crystal, symmetry, method, mean atomic volume [Å³ per atom]
Ba2WPN5, Pm, DFT-r2SCAN, 19.0
Zn2FeScO5, P63/mmc, r²SCAN+U, 11.6
HgNiSe2, C2/m, r²SCAN+rVV10, 21.1
V2AsSe, P-6m2, r²SCAN+rVV10, 17.3
ZnMo6N6, Fm-3m, DFT-r2SCAN, 11.1
Sc2Ag3Sb3, Cmcm, r²SCAN+rVV10, 22.7
PdHf2O5, P-1, DFT-r2SCAN, 11.8
InWO, P-3, DFT-r2SCAN, 16.9
LaTi4Pd2, R-3m, DFT-r2SCAN, 20.0
Al4Ge3SiSe4, Pm, r²SCAN+rVV10, 23.9
Cu2Se3, P2/m, r²SCAN+rVV10, 19.7
InTiO, Cmc21, DFT-r2SCAN, 15.5